DFT results

With HSE06 on r2SCAN geometries, we obtain for a Ga atom (neighbours O at 1.86, 1.91 and 1.96 Å; H at 2.02 Å; nearest metal Zn at 2.75 Å; 1.68 Å from the defect) with the most spin in its sphere at an O vacancy holding one H (charge 0; as H on metal; the missing O was bonded to 2 Ga and 2 Zn; nearest metals Ga at 1.7 Å, Ga at 1.9 Å, Zn at 2.2 Å, Zn at 2.4 Å and Zn at 3.5 Å) in amorphous Ga-Zn oxide (Ga:Zn = 1:1) (remark: not checked against measurements; a learned potential made the glass; this method's Ga and In couplings were 30 to 70% too small in two measured radicals; the isotropic part lacks core polarization; this form is never the stable one in HSE06) an A_iso(⁶⁹Ga) of 2236 MHz, a smallest-magnitude principal value of the ⁶⁹Ga hyperfine tensor of 2168 MHz, an intermediate-magnitude ⁶⁹Ga A-tensor principal component of 2173 MHz and a largest-magnitude ⁶⁹Ga A-tensor principal component of 2367 MHz.

With LAK on r2SCAN geometries, we obtain for the metal with the most spin at an O vacancy holding one H (charge 0; with one electron trapped on metals) in InGaZnO4 with an amorphous structure (remark: not checked against measurements; a learned potential made the glass; the isotropic part lacks core polarization; such forms are almost never the stable ones; most sites may ionize in a larger cell; some sites aren't minima in HSE06; some sites have a separate and much higher structure than the next lower charge's) a ⟨A_iso(⁶⁹Ga)⟩ over 9 sites where that is Ga of 2609 MHz, a min. A_iso(⁶⁹Ga) of 9 sites where that is Ga of 895 MHz, a most positive signed A_iso of ⁶⁹Ga among 9 sites where that is Ga of 3748 MHz and a site-to-site 1σ variation in the isotropic hyperfine coupling of ⁶⁹Ga over the 9 sites where that is Ga of 882 MHz.

With HSE06 on r2SCAN geometries, we obtain for a Ga atom (neighbours O at 1.81, 1.84, 1.87 and 1.87 Å; nearest metal Zn at 2.84 Å; 4.39 Å from the defect) at an O vacancy holding one H (charge 0; as H on metal; the missing O was bonded to 1 In, 1 Ga and 1 Zn; nearest metals Ga at 2.1 Å, Zn at 2.2 Å, In at 2.2 Å, Zn at 3.3 Å and Zn at 3.5 Å) in amorphous phase of In-Ga-Zn-O with 1:3:6 cation stoichiometry (remark: not checked against measurements; a learned potential made the glass; it may ionize in a larger cell; this method's Ga and In couplings were 30 to 70% too small in two measured radicals; the isotropic part lacks core polarization; this form is never the stable one in HSE06) an A_iso(⁶⁹Ga) of 69.2 MHz, a smallest-magnitude principal value of the ⁶⁹Ga hyperfine tensor of 66.5 MHz, an intermediate-magnitude ⁶⁹Ga A-tensor principal component of 66.8 MHz and a largest-magnitude ⁶⁹Ga A-tensor principal component of 74.4 MHz.

Calculations on a Ga atom (neighbours O at 1.78, 1.83, 1.87 and 1.88 Å; nearest metal Ga at 2.98 Å; 7.32 Å from the defect) at an O vacancy holding one H (charge 0; as H on metal; the missing O was bonded to 3 Ga; nearest metals Ga at 1.9 Å, Ga at 1.9 Å, Ga at 2.5 Å, Ga at 3.3 Å and Ga at 3.5 Å) in amorphous In-Ga oxide (In:Ga = 1:5) with LAK on r2SCAN geometries (remark: not checked against measurements; a learned potential made the glass; the isotropic part lacks core polarization; this form is never the stable one in HSE06) yield an A_iso(⁶⁹Ga) of 54.8 MHz, a smallest-magnitude principal value of the ⁶⁹Ga hyperfine tensor of 51.4 MHz, an intermediate-magnitude ⁶⁹Ga A-tensor principal component of 51.6 MHz and a largest-magnitude ⁶⁹Ga A-tensor principal component of 61.5 MHz.